Calculated properties

Q: What does HSE06 give for orthorhombic beta-lithium aluminate?
A: The calculated smallest valence-to-conduction band separation at the same k-point is 7.10 eV.

Task: estimate the r²SCAN+rVV10 result for orthorhombic TlAgSe (space group Pnma, No. 62).
Answer: mass per unit volume 8.99 g/cm³, signed distance to the hull of all other phases (positive above) -17 meV/atom and cohesive energy Ec 3.05 eV per atom
When it is measured, the density is 8.93 g/cm³ (TiNiSi type, X-ray diffraction).

Q: What does r2SCAN give for the (131) surface of W3Al2GeSi3 (space group C2)?
A: The γ_surf is 2.1 J/m².

Q: What does DD-r²SCANH with spin-orbit coupling give for cubic GeAs4Se8 (space group F-43m, No. 216)?
A: The calculated VBM–CBM gap is 0.8 eV.

Task: estimate the r²SCAN+rVV10 result for the orthorhombic BaGaAlS4 (131) surface (space group Fddd, No. 70).
Answer: γ_surf 0.6 J/m²

Q: What does a hydrogen-like model (on r²SCAN's band mass) give for the P(Si) defect in 2H-silicon carbide (remark: a hydrogen-like estimate)?
A: The donor level below the CBM (HSE06) is 0.05 eV and the HSE06 energy separation between the deepest defect level and the nearest band edge is 0.05 eV.

Q: What does r2SCAN give for the (010) surface of Mn3FeGe2 (space group Ibam)?
A: The O adsorption energy (r2SCAN) is 0.13 eV, the C adsorption energy (r2SCAN) is 3.09 eV and the E_ads(C) − E_ads(O) (r2SCAN) is 2.96 eV.

Task: estimate the r²SCAN+rVV10 result for triclinic In7NbSe20 (space group P1, No. 1).
Answer: largest atomic magnetic moment 1.09 Bohr magnetons, magnetization 0.00 T and energy of the lowest non-ferromagnetic order relative to the ferromagnetic state -20 meV per magnetic atom

Task: estimate the r2SCAN result for the tetragonal LiZrGa2 (311) surface (space group P4/mmm, No. 123).
Answer: workfunction 3.6 eV

Q: What does r2SCAN give for orthorhombic RaTm2O4 (space group Cmcm, No. 63) (remark: 4f levels left out)?
A: The calculated VBM–CBM gap is 3.5 eV.

Task: estimate the r2SCAN result for hexagonal LaRu3B2 (space group P6/mmm, No. 191).
Answer: mass per unit volume 9.46 g/cm³, signed distance to the hull of all other phases (positive above) 50 meV/atom, cohesive energy Ec 6.31 eV per atom and electronic DOS g(EF) 0.62 per eV per atom

Task: estimate the HSE06 result for tetragonal Ga2SiTe (space group I-42d, No. 122).
Answer: HSE06 Raman shift of the most intense line above 50 cm⁻¹ 336 cm-1, HSE06-calculated scattering efficiency S of the strongest Raman band above 50 cm⁻¹ 1992.6 10⁻⁹ per cm and steradian, HSE06-calculated total Raman efficiency S_tot for shifts above 50 cm⁻¹ without LO lines 5144.8 10⁻⁹ per cm and steradian, fraction of the total integrated Raman intensity in the strongest peak (HSE06) 39 % and highest Γ-point phonon frequency without LO–TO splitting (HSE06) 410 cm-1

Q: What does r2SCAN give for the triclinic V9Te8 (100) surface (space group P1, No. 1) (remark: may be polar)?
A: The γ_surf is 0.3 J/m².

Task: estimate the r2SCAN result for orthorhombic ZrMnSi2 (space group Immm, No. 71).
Answer: E_f -0.6 eV per atom

Q: What does the study of doping limits (r²SCAN, against HSE06's band edges) give for rock salt barium polonide?
A: The n-type pinning energy below the CBM is -1.28 eV and the E_pin(p-type) − E_VBM is -0.33 eV.

Task: estimate the r2SCAN result for monoclinic LaNb7O12 (space group P21/c, No. 14).
Answer: mean atomic volume 12 Å^3/atom

Q: What does the study of doping limits (r²SCAN, against HSE06's band edges) give for Sr4CaAu2O8 (space group I4/mmm)?
A: The n-type pinning energy below the CBM is 1.276 eV and the E_pin(p-type) − E_VBM is 1.11 eV.

Task: estimate the HSE06 result for triclinic RuZn16Sn15Sb16As16 (space group P1, No. 1).
Answer: calculated VBM–CBM gap 0.7 eV

Q: What does r2SCAN give for half-Heusler ScNiBi (space group F-43m)?
A: The E_f is -0.7 eV per atom.

Q: What does PBEsol give for monoclinic Er2PdGa3 (space group Cm, No. 8)?
A: The E_f is -0.8 eV per atom.

Q: What does r2SCAN give for the S(i) defect in triclinic Ag4Zn3Al2 (space group P-1, No. 2)?
A: The volume change on inserting one S atom is 31.1 Å^3 and the total magnetic moment of the cell with one extra S atom relative to the pristine cell is 0.00 Bohr magnetons.

Task: estimate the r2SCAN result for a dilute Br impurity in V4AlC3 MAX phase (space group P63/mmc, No. 194).
Answer: ΔH_sol(Br on C site) 4.98 eV, C-site substitutional solution enthalpy of Br at solute saturation 6.57 eV and Br_C defect relaxation volume ΔV_rel 16.1 Å^3

Task: estimate the r2SCAN result for the monoclinic CuAsO4 (110) surface (space group C2/c, No. 15).
Answer: r2SCAN molecular adsorption energy of H2 -0.07 eV

Task: estimate the r2SCAN result for CaLaIr4Ga4 (space group P4/mmm).
Answer: modulus of elasticity in shear 54 GPa and Young modulus 141 GPa

Q: What does r²SCAN+rVV10 give for orthorhombic InGa2N3 (space group Cmc21, No. 36)?
A: The E_f is -0.5 eV per atom.

Q: What does r²SCAN+rVV10 give for Ge3SiTe4 (space group R3m)?
A: The mean atomic volume is 27 Å^3/atom.

Task: estimate the a hydrogen-like model (on r²SCAN's band mass) result for the Cu(i) defect in rhombohedral PtGe64 (space group R-3m, No. 166) (remark: a hydrogen-like estimate).
Answer: donor level below the CBM 0.00 eV and deepest defect energy level (above the VBM or below the CBM, whichever is closer) 0.00 eV

Task: estimate the r2SCAN result for Mo3Ni3C (space group Fd-3m).
Answer: mean atomic volume 12 Å^3/atom

Q: What does LDA give for β-NiGa?
A: The net magnetic moment μ is 0.0 Bohr magnetons per atom.

Task: estimate the r²SCAN+rVV10 result for the (01-15) surface of ScSn6Te8 (space group R-3).
Answer: γ_surf 0.2 J/m²

Q: What does r²SCAN+rVV10 give for hexagonal CsHg3 (space group P63/mmc, No. 194)?
A: The net magnetic moment μ is 0.0 Bohr magnetons per atom.

Q: What does r2SCAN give for the Co(i) defect in monoclinic aluminum tantalate (space group C2/m, No. 12) (remark: with a doubt in its output)?
A: The interstitial cobalt binding energy is -3.33 eV.